First-principles data

Formula; Theory; Distance to the nearest Pt atom (at the easiest hop's saddle) [Å]; Height above the clean surface's outermost atom (at the easiest hop's saddle) [Å]; Bader charge (at the easiest hop's saddle) [e]; Magnitude of its Hirshfeld spin moment (at the easiest hop's saddle) [μB]
single Ti atom adsorbed on Pt(100); r2SCAN+rVV10; 2.23; 1.64; 1.43; 0.00